First-principles data

According to r²SCAN, Σ5 (310)[001] symmetric tilt grain boundary of Cu3Au-type Al₃Sc with substitutional Ru on Al sites (GB solute coverage = 0.95 atoms nm⁻²) has a minimum Ru–Al separation of 2.45 Å and a dilation normal to the GB plane relative to the clean GB of -0.05 Å.